First-principles data

At the GLLB-SC level, trigonal HfSnS2Se2 (P3m1, No. 156) shows a CBM effective mass of 0.51 m_e. According to PBE+D3(BJ)-ATM, rutile TiO2 (P42/mnm) has a direction-averaged hole mass mh (harmonic mean) of 2.968 m_e. Experimentally, TiO2 (anatase, I41/amd) has a hole mass of 0.8 m_e (298 K). At the EAM (force field) level, tetragonal Mg6AuAg (P4/mmm, No. 123) (ordering with P4/mmm symmetry, 67% of pairs unlike) shows an atomic volume of 20.8 Å³ per atom. At the GLLB-SC level, orthorhombic ordered In0.25Sc0.75N (Pmm2, No. 25) shows a calculated electronic band gap of 2.64 eV.